Calculated properties

* Ta2C in P6_3mc, No. 186, (10-10)-oriented surface: r2SCAN work function 4.34 eV
* SrCaTiO4 in Pbcm, No. 57, (010)-oriented surface: r2SCAN (remark: perhaps lowered by a distortion) surface energy 0.95 J/m2
* CuTcO4 in P3121: HSE06 theoretical band gap 2.04 eV
* Gd4Cu2O in I4/mmm, No. 139, (100)-oriented surface: r2SCAN surface energy 1.04 J/m2
* VTe4 in P4/mcc: r2SCAN+rVV10, without spin-orbit coupling, averaged at 300 K, over all directions mean hole mass 0.46 mₑ
* TiNiCu2 in I4/mmm, No. 139: r2SCAN, from the Fermi surface mean plasma frequency 3.96 eV
* SrC2 in P4_2/mmc, No. 131: derived from a search for surface states (r2SCAN) share of the crystal's semilocal gap that the face keeps 100 %
* NiGeTeO6 in P312, No. 149: HSE06 formation energy -1.31 eV/atom
* CaIr2Si2 in P4/nmm: r2SCAN energy of the cheapest swap of two unlike atoms 2.16 eV
* AlP in Pbam, No. 55: HSE06 theoretical least direct gap 2.61 eV [measured: AlP (cubic, F-43m): smallest direct gap 3.6 eV (4.2 K, at Γ point)]
* K6Ta5V5O28 in Cm, No. 8: HSE06 theoretical band gap 3.43 eV
* TaC in P6_3/mmc, No. 194: PBEsol density 13.91 g/cm³, energy above competing phases 372 meV/atom, states at Fermi level 0.40 per eV per atom [measured: TaC (Fm-3m): density 14.3 g/cm³ (298 K)]
* Ca12CoMn3Zr16O48 in P1: r2SCAN shear modulus 56 GPa, Young's modulus 147 GPa
* Rb3Rh3Sn4O14 in P1, No. 1, (100)-oriented surface: r2SCAN surface energy 0.36 J/m2
* YBiSc2(BO3)4 in P1, No. 1, (001)-oriented surface: r2SCAN surface energy 0.80 J/m2
* Mg3Mo7O24 in R-3c, No. 167: r2SCAN+U density 3.44 g/cm³, energy above competing phases 92 meV/atom